the reaction Ru(C6H6)* → Ru(cyclo[CCHCHCHCHCH])* + H* on Ru(10-15) / rev-vdW-DF2 (remark: the barrier may be too low, as DFT didn't follow the whole path) / C-H distance in the transition state (breaking bond) 1.55 Å / magnitude of the transition state's imaginary frequency (rigid slab) 860 cm-1 / net Bader charge on the adsorbate in the transition state -0.49 e / zero-point correction to the forward barrier -0.18 eV
cyclo[CH(O)CHCHCHCHCH]* → cyclo[CCH(O)CHCHCHCH]* + H* on Mo(111) / rev-vdW-DF2 / C-H distance in the transition state (breaking bond) 1.76 Å / magnitude of the transition state's imaginary frequency (rigid slab) 741 cm-1 / net Bader charge on the adsorbate in the transition state -2.03 e / zero-point correction to the forward barrier -0.16 eV
the reaction CH3CHC(O)CHCHCHCH* → CH3CHC(O)CHCHCHC* + H* on Ir(111) / rev-vdW-DF2 / C-H distance in the transition state (breaking bond) 1.54 Å / magnitude of the transition state's imaginary frequency (rigid slab) 829 cm-1 / net Bader charge on the adsorbate in the transition state -0.79 e / zero-point correction to the forward barrier -0.15 eV
cyclo[C(CHCH<sub>3</sub>)CHCHCHCH]* → cyclo[C(CHCH<sub>2</sub>)CHCHCHCH]* + H* on Rh(211) / rev-vdW-DF2 / C-H distance in the transition state (breaking bond) 1.37 Å / magnitude of the transition state's imaginary frequency (rigid slab) 441 cm-1 / net Bader charge on the adsorbate in the transition state -0.21 e / zero-point correction to the forward barrier -0.13 eV